Simulation summary

Compound	Space group	Case	Functional	Remark	Result
wurtzite BeO	P63mc	Li on Be's site next to a vacancy of Be, in its lowest form at each charge	HSE	not checked against measurements	change in formation energy at a hydrostatic volume change of -1.5% (charge -1, Fermi level at the valence band top) 165 meV; change in formation energy at a hydrostatic volume change of +1.5% (charge -1, Fermi level at the valence band top) -174 meV; change in formation energy at -2% biaxial strain in the (001) plane (charge -1, Fermi level at the valence band top) 385 meV; change in formation energy at +2% biaxial strain in the (001) plane (charge -1, Fermi level at the valence band top) -587 meV; change in formation energy at -1% strain under uniaxial stress along [100] in the most favourable orientation (charge -1, Fermi level at the valence band top) 65 meV; change in formation energy at +1% strain under uniaxial stress along [100] in the most favourable orientation (charge -1, Fermi level at the valence band top) -137 meV
pristine TiN(100) surface	-	reaction WF5* → WF4* + F* (further dissociation; following WF6 → WF5* + F*; the grafted W is bonded to one N of the surface), lateral cell area of 1.16 nm²	r2SCAN+rVV10	its electronic state is in doubt	zero-point correction to the activation barrier -0.02 eV; zero-point correction to the reaction energy -0.01 eV
ferroelectric LiNbO3	R3c	interstitial K, in the growth that favours it most, with chemical potentials relative to the elements of -1.65 eV for K	r2SCAN with HSE06 band edges	a lower state may be missing; the guest may have taken a host atom's site; not checked against measurements	formation energy with Fermi level at valence band top (charge +1) -1.28 eV; formation energy with Fermi level in mid gap 1.23 eV
amorphous InZnO_x (In/Zn = 1/5)	-	Zn atom (bonded to 3 O; to 4 O without the defect; 3.11 Å from the defect) at an O vacancy holding one H (charge +1; as H on metal; the missing O was bonded to 4 Zn; nearest metals Zn at 1.9 Å, Zn at 2.0 Å, Zn at 2.1 Å, Zn at 2.1 Å and Zn at 3.5 Å)	HSE06 on r2SCAN geometries	such values missed their lab check; a learned potential made the glass	quadrupole coupling C_Q of ⁶⁷Zn 57.6 MHz
amorphous In-Ga-Zn oxide (In:Ga:Zn = 10:1:1)	-	O atom (bonded to 3 In; 3.14 Å from the defect) at an O vacancy holding two H (charge +2; as one H on metal and a hydroxyl; the missing O was bonded to 2 Ga and 1 Zn; nearest metals Ga at 1.8 Å, Zn at 1.9 Å, Ga at 2.8 Å, Ga at 3.2 Å and In at 3.5 Å)	HSE06 on r2SCAN geometries	such values missed their lab check; a learned potential made the glass; the sign means little, as η is near 1	quadrupole coupling C_Q of ¹⁷O 4.62 MHz
gaseous carbonyl sulfide (COS)	-	S atom (bonded to C), isolated gas-phase molecule	CCSD(T) with a fixed core hole on r2SCAN+rVV10 geometries	-	core-level S 2p3/2 binding-energy shift (relative to S bonded to 2 H in gaseous H2S) 0.35 eV
reaction Cu(Me-amd)* → Cu(CH3NC(CH3)NCH2)* + H* on Al-terminated θ-CuAl2(001) precovered with 21.9 Cu per nm²	-	1.46 nm² cell, Me-amd: N,N'-dimethylacetamidinate	harmonic transition-state theory on r2SCAN+rVV10//rev-vdW-DF2	the same calculation in rev-vdW-DF2 missed its lab check on clean surfaces' barriers; the layer has a lower arrangement that the search missed; the surface itself rearranges; counts from the reactant's rearranged layer; the top may be too high, as its layer is in a higher form than the reactant's; the layer is metastable; may be too fast, as any rise to the separated fragments isn't counted	log10 of the reaction probability per collision from the gas (300 °C) 0.0
BN	F-43m	vacancy of B next to interstitial H, charge -1, spin 1/2, about Cs symmetry, nucleus: B with 4 N at 1.52 to 1.58 Å, 1.52 Å from the atom with the most spin	HSE	-	quadrupole coupling eQVzz/h of ¹¹B 0.44 MHz; field-gradient asymmetry η 0.49; net spin on the atom (in its Voronoi cell) -0.009 electrons; net s spin on the atom (in its PAW sphere) -0.004 electrons; net p spin on the atom (in its PAW sphere) -0.014 electrons